crystal; symmetry; method; result
Zr₂CN; #123; rSCAN; density of states within about 0.4 eV of the Fermi level 0.228 states/eV per atom
Sn₃CSi₁₂; #156; PBEsol; formation energy 0.19 eV/atom